Computed values

We ran HSE on tetragonal barium iron niobate (space group P4/mmm) (ordering with P4/mmm symmetry, 67% of pairs unlike) and found that its calculated band gap is 1.9 eV. We ran vdW-DF on hexagonal GST-147 and found that its enthalpy of formation is -0.1 eV/atom. In experiments on it, the formation enthalpy is -135.32 kJ/mol (layered tetradymite-like, 298 K, silver-saturated, extrapolated from 455-505 K, EMF of galvanic cells).